1. IrThSb in F-43m: r²SCAN+rVV10 mass per unit volume 11.99 g/cm^3, formation energy with respect to competing phases -29 meV atom⁻¹, E_coh 6.60 eV atom⁻¹